HSE06 on r2SCAN geometries predicts that an O atom (bonded to 2 In and 1 Ga; 3.83 Å from the defect) at interstitial H (charge -1; as a hydroxyl; nearest metals Zn at 2.4 Å, In at 2.7 Å, Ga at 3.0 Å, Zn at 3.4 Å and Zn at 4.0 Å) in amorphous InGaZnO4 of low density (4.75 g/cm³) (remark: such values missed their lab check; a learned potential made the glass; metals trap two of the electrons, and in HSE06 such forms are almost never as stable as charge +1; includes a lasting rearrangement of the glass) has an oxygen-17 quadrupolar coupling C_Q of 5.57 MHz.

r2SCAN+rVV10 predicts that the etch step (*O)2SiF2 + HF(g) + NH3(g) → (*O)SiF3 + *OH + NH3(g) (HF breaking the Si-O back bond, with NH3 as the proton's relay) on amorphous SiO2 with a surface F coverage of 4.1 nm⁻² (at the Si atom initially bonded to two F (1.56, 1.58 Å) and two O (1.60, 1.61 Å), 1.61 Å bond cleaved, 1.45 nm² surface cell) (remark: a lower adsorbed state, with the proton already passed, may exist; one patch of a glass that a learned potential made; one site of one small amorphous model; the saddle covers only a later part of the step; the surface is metastable, as it has a lower form) has a vibrational zero-point correction to ΔE‡ with respect to the pre-reaction adsorption complex of -0.03 eV.